First-principles data

1. ZrMoCN (space group P4/mmm, No. 123), on the lattice of HfZrCN: PBEsol elastic constant C13 90.31 GPa, elastic constant C33 441.9 GPa, elastic constant C44 115.7 GPa, Poisson's ratio (Hill average) 0.224, longitudinal speed of sound in a polycrystal 7.237 km/s, transverse speed of sound in a polycrystal 4.314 km/s
2. Ag2Cl (space group P-3m1, No. 164): revPBE+D3(BJ) elastic constant C13 60.83 GPa, elastic constant C33 165.1 GPa, elastic constant C44 19.84 GPa, Poisson's ratio (Hill average) 0.370, longitudinal speed of sound in a polycrystal 3.535 km/s, transverse speed of sound in a polycrystal 1.604 km/s
3. InGaSe2 (space group P-3m1): PBE+D3(BJ) elastic constant C13 10.94 GPa, elastic constant C33 36.17 GPa, elastic constant C44 8.93 GPa, Poisson's ratio (Hill average) 0.261
4. AlRuTaTi (space group P4mm, No. 99): PBEsol elastic constant C13 132.3 GPa, elastic constant C33 159.6 GPa, elastic constant C44 80.15 GPa, Poisson's ratio (Hill average) 0.316, longitudinal speed of sound in a polycrystal 5.132 km/s, transverse speed of sound in a polycrystal 2.662 km/s
5. CaAl2HfO6 (space group P4/mmm): r2SCAN+rVV10 elastic constant C13 122.5 GPa, elastic constant C33 416.6 GPa, elastic constant C44 154.8 GPa, Poisson's ratio (Hill average) 0.223, longitudinal speed of sound in a polycrystal 8.185 km/s, transverse speed of sound in a polycrystal 4.886 km/s
6. NiRu2 (space group P-3m1, No. 164): PBEsol elastic constant C13 141.4 GPa, elastic constant C33 546.3 GPa, elastic constant C44 119.6 GPa, Drude plasma energy (mean over directions) 7.454 eV, Drude plasma energy (in the basal plane) 8.044 eV, Drude plasma energy (along c) 6.106 eV
7. Ge3Si3N8 (space group R-3m): PBEsol elastic constant C13 85.32 GPa, elastic constant C33 638.6 GPa, elastic constant C44 180.6 GPa, Poisson's ratio (Hill average) 0.194, Vickers hardness (empirical estimate) 31.01 GPa, longitudinal speed of sound in a polycrystal 10.00 km/s
8. Na3SI (space group R3, No. 146), on the lattice of Ag3SI: PBE elastic constant C13 38.68 GPa, elastic constant C33 60.92 GPa, elastic constant C44 12.46 GPa, Poisson's ratio (Hill average) 0.387, longitudinal speed of sound in a polycrystal 4.422 km/s, transverse speed of sound in a polycrystal 1.901 km/s
9. Au3AgO2 (space group R-3m, No. 166): r2SCAN+rVV10 elastic constant C13 82.05 GPa, elastic constant C33 109.3 GPa, elastic constant C44 2.60 GPa, Poisson's ratio (Hill average) 0.463, longitudinal speed of sound in a polycrystal 2.862 km/s, transverse speed of sound in a polycrystal 0.753 km/s
10. ordered AlSe0.75S0.25 (space group P3m1, No. 156): PBE+D3(BJ) elastic constant C13 9.64 GPa, elastic constant C33 35.66 GPa, elastic constant C44 8.93 GPa
11. ordered Mg0.5Zn0.5Se (space group R3m, No. 160): PBEsol elastic constant C13 35.75 GPa, elastic constant C33 97.07 GPa, elastic constant C44 15.97 GPa, Poisson's ratio (Hill average) 0.339, longitudinal speed of sound in a polycrystal 4.394 km/s, transverse speed of sound in a polycrystal 2.171 km/s
12. ordered Ta0.5Nb0.5C (space group R-3m, No. 166): PBEsol elastic constant C13 213.6 GPa, elastic constant C33 565.3 GPa, elastic constant C44 265.3 GPa, Poisson's ratio (Hill average) 0.228, longitudinal speed of sound in a polycrystal 7.460 km/s, transverse speed of sound in a polycrystal 4.431 km/s
13. KPb2PCl2 (space group P-6m2): PBE elastic constant C13 18.89 GPa, elastic constant C33 61.39 GPa, elastic constant C44 14.97 GPa
14. ordered Mg0.5Zn0.5SnO3 (space group R3, No. 146): r2SCAN elastic constant C13 92.08 GPa, elastic constant C33 236.5 GPa, elastic constant C44 53.50 GPa, Poisson's ratio (Hill average) 0.316, longitudinal speed of sound in a polycrystal 6.434 km/s, transverse speed of sound in a polycrystal 3.337 km/s
15. RhNb (space group P4/mmm, No. 123): PBEsol elastic constant C13 183.4 GPa, elastic constant C33 409.3 GPa, elastic constant C44 119.8 GPa, Poisson's ratio (Hill average) 0.339, longitudinal speed of sound in a polycrystal 5.852 km/s, transverse speed of sound in a polycrystal 2.889 km/s
16. Ti2NBr (space group P-6m2, No. 187): PBE elastic constant C13 44.74 GPa, elastic constant C33 254.8 GPa, elastic constant C44 50.32 GPa
17. ordered BiIn0.5Ga0.5O3 (space group P-6m2, No. 187): PBEsol elastic constant C13 127.4 GPa, elastic constant C33 194.5 GPa, elastic constant C44 67.59 GPa
18. alpha-MoB2 (space group P6/mmm): BLYP elastic constant C13 180.7 GPa, elastic constant C33 376.4 GPa, elastic constant C44 111.4 GPa, Poisson's ratio (Hill average) 0.268, longitudinal speed of sound in a polycrystal 8.130 km/s, transverse speed of sound in a polycrystal 4.577 km/s
19. ordered Hf0.5Zr0.5N (space group P4/mmm, No. 123): PBEsol elastic constant C13 108.8 GPa, elastic constant C33 619.5 GPa, elastic constant C44 124.2 GPa, Poisson's ratio (Hill average) 0.253, longitudinal speed of sound in a polycrystal 6.853 km/s, transverse speed of sound in a polycrystal 3.940 km/s
20. SnSi5C6 (space group P31m, No. 157): GFN1-xTB (tight binding) elastic constant C13 81.08 GPa, elastic constant C33 434.6 GPa, elastic constant C44 94.25 GPa, Poisson's ratio (Hill average) 0.246, Vickers hardness (empirical estimate) 17.83 GPa, longitudinal speed of sound in a polycrystal 9.405 km/s
21. InLuLi2O4 (space group I-4m2, No. 119): PBEsol elastic constant C13 73.30 GPa, elastic constant C33 70.00 GPa, elastic constant C44 70.49 GPa, shear modulus (Hill average) 51.00 GPa, Young's modulus (Hill average) 131.1 GPa
22. PdPtSbBi (space group P3m1, No. 156): PBE elastic constant C13 89.94 GPa, elastic constant C33 139.4 GPa, elastic constant C44 34.05 GPa
23. HfTiN2 (space group P4/mmm): rev-vdW-DF2 elastic constant C13 112.0 GPa, elastic constant C33 605.7 GPa, elastic constant C44 141.3 GPa, Poisson's ratio (Hill average) 0.235, longitudinal speed of sound in a polycrystal 7.165 km/s, transverse speed of sound in a polycrystal 4.217 km/s
24. SnSiC2 (space group P3m1): LDA elastic constant C13 54.15 GPa, elastic constant C33 454.9 GPa, elastic constant C44 107.8 GPa, Poisson's ratio (Hill average) 0.199, Vickers hardness (empirical estimate) 20.42 GPa, longitudinal speed of sound in a polycrystal 7.997 km/s
25. thallium pertechnetate (space group I4_1/a, No. 88): LDA elastic constant C13 31.13 GPa, elastic constant C33 47.98 GPa, elastic constant C44 15.45 GPa, Poisson's ratio (Hill average) 0.364, longitudinal speed of sound in a polycrystal 2.938 km/s, transverse speed of sound in a polycrystal 1.358 km/s
26. WHfSi (space group P3m1, No. 156): vdW-DF2 elastic constant C13 120.3 GPa, elastic constant C33 225.1 GPa, elastic constant C44 78.04 GPa, Poisson's ratio (Hill average) 0.369, longitudinal speed of sound in a polycrystal 4.092 km/s, transverse speed of sound in a polycrystal 1.867 km/s
27. HfZr2S5Se (space group P3m1): PBE+D3(BJ) elastic constant C13 8.98 GPa, elastic constant C33 45.41 GPa, elastic constant C44 12.75 GPa, Poisson's ratio (Hill average) 0.213
28. Al2TeSe (space group R3m): LDA elastic constant C13 11.21 GPa, elastic constant C33 30.97 GPa, elastic constant C44 8.05 GPa, Poisson's ratio (Hill average) 0.256
29. rutile VO2 (space group P42/mnm): r2SCAN elastic constant C13 152.6 GPa, elastic constant C33 486.2 GPa, elastic constant C44 131.1 GPa, largest spin moment on one atom 0.888 μB, Poisson's ratio (Hill average) 0.285
30. AlScYN3 (space group P3m1, No. 156): r2SCAN+D3(BJ) elastic constant C13 96.93 GPa, elastic constant C33 457.2 GPa, elastic constant C44 132.3 GPa, Poisson's ratio (Hill average) 0.248, longitudinal speed of sound in a polycrystal 8.724 km/s, transverse speed of sound in a polycrystal 5.049 km/s
31. HfGeN2 (space group P4/mmm, No. 123): PBEsol elastic constant C13 109.1 GPa, elastic constant C33 391.7 GPa, elastic constant C44 49.91 GPa, Poisson's ratio (Hill average) 0.317, longitudinal speed of sound in a polycrystal 5.630 km/s, transverse speed of sound in a polycrystal 2.912 km/s
32. PbSi5N8 (space group R-3m, No. 166): PBEsol elastic constant C13 101.3 GPa, elastic constant C33 524.8 GPa, elastic constant C44 178.1 GPa, Poisson's ratio (Hill average) 0.200, longitudinal speed of sound in a polycrystal 9.309 km/s, transverse speed of sound in a polycrystal 5.698 km/s